Q: What does r²SCAN give for LiBO2 (No. 92)?
A: The density is 2.85 g/cm³, the energy above competing phases is 19 meV/atom and the cohesive energy is 5.91 eV/atom.
Experimentally, LiBO2 (phase not stated) has a density of 2.18 g/cm³ (298 K, monoclinic).

Q: What does r2SCAN+rVV10 give for NaPt2S3 (No. 166)?
A: The density is 7.02 g/cm³ and the cohesive energy is 4.47 eV/atom.

Q: What does r2SCAN+rVV10 give for CmBO3 (P212121)?
A: The density is 9.34 g/cm³ and the cohesive energy is 6.98 eV/atom.

Q: What does HSE06 give for monoclinic Na3ScF6?
A: The energy of formation is -3.41 eV/atom.

Q: What does r2SCANh give for Na4SiSe4 (Pnma)?
A: The energy of formation is -1.16 eV/atom.

Task: estimate the r²SCAN result for Be4B (No. 129).
Answer: shear modulus 160 GPa and Young's modulus 349 GPa
Experiment gives Be4B (P4/nmm) a shear modulus of 135 GPa (ceramic, contains BeO and BeB2 impurities and some porosity).

Task: estimate the r2SCAN+U+rVV10 result for MnOCl2 (No. 71).
Answer: net moment 0.00 μB/atom

Q: What does r²SCAN give for Sr2TiIrO6 (No. 12)?
A: The largest atomic moment is 0.44 μB, the magnetisation is 0.10 T, the size of the spin polarisation at Fermi level is 92 % and the lead of parallel spins over the best other order is 19 meV per magnetic atom.

Task: estimate the r²SCAN result for Rb2AgF (No. 166).
Answer: energy of formation -1.26 eV/atom

Task: estimate the r²SCAN result for LuMn2P2 (No. 139).
Answer: energy of formation -0.89 eV/atom

Task: estimate the r²SCAN result for Ti2VH6 (No. 139).
Answer: net moment 0.19 μB/atom

Q: What does r²SCAN give for NaCd2ScTe4 (P-3m1)?
A: The energy of formation is -0.95 eV/atom.